Simulation summary

According to r2SCAN, PrAuSn (P63/mmc) has an interband imaginary permittivity ε″ at 3 eV of 12 and an interband imaginary permittivity ε″ at 5 eV of 9.2.
According to r2SCAN+rVV10, K2Tl3InCl6 (#12) has a Bader volume averaged over K sites of 21.0 Å³, a Bader volume averaged over Tl sites of 32.4 Å³, a Bader volume averaged over In sites of 30.8 Å³ and a Bader volume averaged over Cl sites of 34.6 Å³.
At the r2SCAN level, Ba2Sr3Si4 (#14) shows a Bader partial charge averaged over Ba sites of 1.17 e, a Bader partial charge averaged over Sr sites of 1.31 e and a Bader partial charge averaged over Si sites of -1.57 e.
At the r2SCAN+rVV10 level, HgSe (#223) shows a reflectance at 450 nm of 25 %, a reflectance at 550 nm of 21 %, a reflectance at 633 nm of 27 % and a reflectance at 650 nm of 27 %.
At the r2SCAN+rVV10 shifted to the HSE06 gap level, RbPuGe2Br8 (P-1) shows a RI at 589 nm (vibration direction 40° from a) of 1.88, a principal index of refraction at λ = 589 nm with vibration direction 6° from c of 1.94 and a refractive index at 589 nm in a direction 41° from the b axis of 2.01.
According to r2SCAN, ZrPo (P63/mmc) has a number of 4d electrons per zirconium atom in filled states of 3.3, a normalized first moment of the occupied Zr 4d projected density of states about EF of -2.29 eV, a number of 6p electrons per polonium atom in filled states of 4.2 and a normalized first moment of the occupied Po 6p projected density of states about EF of -4.32 eV.
According to r2SCAN, BaNiIrGa (#160) has a width of the energy range where the principal components of Re ε differ in sign of 0.00 eV and an interband ε2 averaged over 800–2500 nm of 37.
At the r2SCAN level, Sc6SbAs2Te3 (#12) shows a Bader volume averaged over Sc sites of 12.0 Å³, a Bader volume averaged over Sb sites of 36.9 Å³, a Bader volume averaged over As sites of 31.9 Å³ and a Bader volume averaged over Te sites of 37.8 Å³.
At the r2SCAN shifted to the HSE06 gap level, GaMoSbO6 (#102) shows a refractive index at 589 nm (E ⊥ c) of 2.65 and a refractive index along the c axis at 589 nm of 2.78.
According to HSE06, C10H6F2N4 (#2) has a calculated Eg of 2.35 eV.
At the r2SCAN level, Ca4NiAg (C2/c) shows a Bader partial charge averaged over Ca sites of 1.15 e, a Bader partial charge averaged over Ni sites of -2.21 e and a Bader partial charge averaged over Ag sites of -2.40 e.
At the r2SCAN level, TmP5 (#11) shows a mn* at 6° to the bc-plane normal of 0.34 m_e, an electron m* at 6° relative to the c axis of 0.44 m_e and a me*[010] of 0.92 m_e.